{"compound": "Li2AgZnF6", "space_group": "P1", "method": "r2SCAN meta-GGA", "net magnetic moment μ [Bohr magnetons per atom]": 0.00}
{"compound": "CaVSi4O10", "space_group": "P4/ncc", "method": "r2SCAN+U", "net magnetic moment μ [Bohr magnetons per atom]": 0.00}
{"compound": "Cr5Rh", "space_group": "P4/mmm", "method": "r2SCAN meta-GGA", "net magnetic moment μ [Bohr magnetons per atom]": 0.53}
{"compound": "YCo2In", "space_group": "Pmma", "method": "r2SCAN meta-GGA", "net magnetic moment μ [Bohr magnetons per atom]": 0.00}
{"compound": "Ra2NpO2(PO4)2", "space_group": "C2/m", "method": "r2SCAN+U", "net magnetic moment μ [Bohr magnetons per atom]": 0.07}
{"compound": "MnNi2PdN", "space_group": "P4/mmm", "method": "r2SCAN meta-GGA", "net magnetic moment μ [Bohr magnetons per atom]": 0.99}
{"compound": "Ag3Sn3Se8", "space_group": "R-3m", "method": "r2SCAN+rVV10", "net magnetic moment μ [Bohr magnetons per atom]": 0.05}
{"compound": "NaCeP2Se6", "space_group": "P21/c", "method": "r2SCAN+rVV10", "net magnetic moment μ [Bohr magnetons per atom]": 0.10}
{"compound": "Ba2UPuO6", "space_group": "I4/m", "method": "r2SCAN+U", "net magnetic moment μ [Bohr magnetons per atom]": 0.00}
{"compound": "Nb3Co8Zn", "space_group": "R3m", "method": "r2SCAN meta-GGA", "net magnetic moment μ [Bohr magnetons per atom]": 1.04}
{"compound": "CeCo9Si4", "space_group": "I4/mcm", "method": "r2SCAN meta-GGA", "net magnetic moment μ [Bohr magnetons per atom]": 0.78}
{"compound": "TlUGeO5", "space_group": "C2/c", "method": "r2SCAN+U", "net magnetic moment μ [Bohr magnetons per atom]": 0.00}